1. In0.125Ga0.875As0.8125P0.1875/In0.3125Ga0.6875As0.9375P0.0625 on GaAs(001): HSE06 + SOC conduction band offset (In0.3125Ga0.6875As0.9375P0.0625 relative to In0.125Ga0.875As0.8125P0.1875) -0.216 eV, valence band offset (In0.125Ga0.875As0.8125P0.1875 relative to In0.3125Ga0.6875As0.9375P0.0625) -0.140 eV, calculated bandgap of In0.125Ga0.875As0.8125P0.1875 1.30 eV, calculated bandgap of In0.3125Ga0.6875As0.9375P0.0625 0.946 eV
2. In0.375Ga0.625As0.8125Sb0.1875–In0.1875Al0.0625Ga0.75As0.5Sb0.5 heterointerface, pseudomorphic on InP(001): HSE06 + SOC conduction band offset (In0.1875Al0.0625Ga0.75As0.5Sb0.5 relative to In0.375Ga0.625As0.8125Sb0.1875) 0.374 eV, valence band offset (In0.375Ga0.625As0.8125Sb0.1875 relative to In0.1875Al0.0625Ga0.75As0.5Sb0.5) -0.225 eV, calculated bandgap of In0.375Ga0.625As0.8125Sb0.1875 0.505 eV, calculated bandgap of In0.1875Al0.0625Ga0.75As0.5Sb0.5 0.653 eV